First-principles data

orthorhombic Ag4BiSb3Sr2 (space group C222, No. 21) was studied in HSEsol, where its near-Fermi-level density of states (DOS, window half-width ≈ 0.4 eV) equals 0.206 states/eV per atom. Within HSE06, the neutral point defect B(i) in monoclinic C5HfTa5 (space group C2/m, No. 12) (33-atom cell, μi = μi(pure element)) (remark: doubtful: it includes the strain energy of another functional's geometry) is found to have a formation enthalpy of -1.34 eV. tetragonal In2LaNi9 (space group P4/mbm, No. 127) was studied in PBEsol+SOC, where its total magnetic moment per atom equals 0.12 Bohr magnetons per atom. The neutral point defect v(Ir) (site 1 of 2) in hexagonal Ir6MoV (space group P-6m2, No. 187) (simulation box of 24 atoms) was studied in r2SCAN, where its near-Fermi-level density of states (DOS, window half-width ≈ 0.4 eV) equals 0.544 states/eV per atom. Within r2SCAN, a neutral Sn vacancy (6-fold site) in Ru3Sn2S2 (space group R-3m) (28-atom cell, from the pure elements) is found to have a formation enthalpy of 3.02 eV. Within r2SCAN, the point defect Zr(Ti) in tetragonal MoSbTi2 (space group P4/mmm, No. 123) (substituted fraction x = 1/16) is found to have a near-Fermi-level density of states (DOS, window half-width ≈ 0.4 eV) of 0.657 states/eV per atom. monoclinic HfSeTe (space group C2/m, No. 12) was studied in OFR2, where its near-Fermi-level density of states (DOS, window half-width ≈ 0.2 eV) equals 0.072 states/eV per atom. The (110) surface of MgLa2Zn (space group Fm-3m) (13.4 Å film) was studied in HSE06 (remark: doubtful: it includes the strain energy of another functional's geometry), where its E_surf equals 0.79 J/m2. orthorhombic CCsNSe (space group Pnma, No. 62) was studied in rSCAN (remark: doubtful: it includes the strain energy of another functional's geometry), where its E_form equals -0.48 eV per atom. The neutral point defect Rh(Zr) in tetragonal RhTaZr2 (space group P4/mmm, No. 123) (simulation box of 32 atoms) was studied in PBEsol, where its near-Fermi-level density of states (DOS, window half-width ≈ 0.4 eV) equals 0.854 states/eV per atom. Within LDA, a film with its surfaces parallel to the (11-20) planes of AsCSb2Zr4 (~7 Å thick) is found to have a work function φ of 3.97 eV. A film with its surfaces parallel to the (110) planes of Al3AuRu2 (thickness ≈ 11 Å, indices referred to the ordered cell, Mg substituted for the outermost Al) was studied in HSE06, where its work function φ equals 4.23 eV. Within MACE-MPA-0 (machine-learned potential), Mo substituting for Ni in Ni2In3 (space group P-3m1) (1 in 12) is found to have an energy of substitution of 1.81 eV. Within HSE06, rhombohedral ordered AlP0.4As0.4Sb0.2 (space group R3m, No. 160) is found to have a CBM effective mass of 0.32 m0. Within HSE06, tetragonal Al2CuNi(110) surface (space group P4/mmm, No. 123) (8.2-Å-thick slab) (remark: doubtful: it includes the strain energy of another functional's geometry) is found to have an E_surf of 1.40 J/m2. The neutral point defect V(Rh) in cubic Mg2RhZr (space group F-43m, No. 216) (32-atom cell, μi = μi(pure element)) was studied in SCAN (remark: doubtful: it includes the strain energy of another functional's geometry), where its formation enthalpy equals 3.47 eV. The point defect W(Nb) in monoclinic C2HfNb2 (space group C2/m, No. 12) (substituted fraction x = 1/14) was studied in PBEsol, where its near-Fermi-level density of states (DOS, window half-width ≈ 0.4 eV) equals 0.316 states/eV per atom. Within r2SCAN, the neutral point defect V(N) (site 2 of 2) in trigonal Al4AsN2P (space group P3m1, No. 156) (simulation box of 32 atoms) is found to have a mean outward relaxation of the nearest neighbours around the defect of -0.054 Å and a largest displacement magnitude among host-lattice atoms of 0.531 Å. Within r²SCAN+D3(BJ), the neutral point defect V(Ga) in monoclinic GaIn2Se3 (space group C2/m, No. 12) (36-atom cell, μi = μi(pure element)) is found to have a formation enthalpy of 3.42 eV. monoclinic CN5H4Cl (space group Cc, No. 9) was studied in rMS-RPBEl, where its calculated largest gap near EF equals 4.119 eV and its calculated HOMO-LUMO gap equals 4.119 eV. Within r²SCAN+rVV10, the neutral point defect V(N) (site 2 of 3) in monoclinic C3CsN3NiS3 (space group P21/c, No. 14) (simulation box of 44 atoms) is found to have a total magnetic moment per cell of 7 μB and a maximum spin magnetic moment on a single atom of 1.594 μB. The point defect S(P) (4-fold site) in orthorhombic MnP3Pt7Sr2 (space group F222, No. 22) (substituted fraction x = 1/6) was studied in MACE-MPA-0 (machine-learned potential), where its energy of substitution equals 0.17 eV. A neutral Ta vacancy in ScTaC2 (space group Pmmn) (32-atom cell) was studied in PBEsol, where its near-Fermi-level density of states (DOS, window half-width ≈ 0.4 eV) equals 0.301 states/eV per atom. rhombohedral HgLaPd3Rh (space group R3m, No. 160) was studied in r2SCAN, where its E_form equals -0.57 eV per atom.